1. TaVCo4 (F-43m), -3.6% uniaxial strain along [001], other dimensions held: DFT (LDA) (remark: doubtful) net magnetization 0.0 μB/atom